Calculated properties

1. Rb2Sb2Al2O7 in P-3m1, (10-11) surface plane, 12.7 Å film: HSE CBM depth below vacuum 2.27 eV
2. AlZnPS, (11-20) slab, about 13 Å thick (on the ordered crystal's own axes), with N for the outermost P: r²SCAN CBM depth below vacuum 3.32 eV
3. Rb4OBr2 in I4/mmm, (100) surface plane, 5.4 Å film: HSE03 CBM depth below vacuum 1.27 eV
4. Cd6SSe4Te in C2, (100) surface plane, 12.9 Å film: DFT-LDA CBM depth below vacuum 4.67 eV
5. In4AlN3P2 in R3m, (11-20) surface, 5.5 Å film: GGA-PBEsol CBM depth below vacuum 4.49 eV
6. ordered HfS0.5Se1.5, nanosheet: r²SCAN CBM depth below vacuum 5.00 eV
7. CsHg2GaSe4 in I222, (001) surface, 9.1 Å film: DFT-LDA CBM depth below vacuum 4.04 eV
8. TiCu2Li2S4 in I-42m, (001) surface plane, 22.5 Å film: r2SCAN+rVV10 CBM depth below vacuum 2.01 eV
9. RhPoAt in C2/m, nanosheet, 2 layers: r2SCAN+D3(BJ) CBM depth below vacuum 4.05 eV
10. HgAg2GeSeTe3 in Cm, (010) surface plane, 4.4 Å film: r²SCAN CBM depth below vacuum 3.93 eV
11. Rb2GeClBr3 in Immm, (100) surface plane, 7.8 Å film: HSE CBM depth below vacuum 2.87 eV
12. Bi2Sr3 in P-3m1, (11-20) surface plane, 11.2 Å film: r²SCAN CBM depth below vacuum 2.85 eV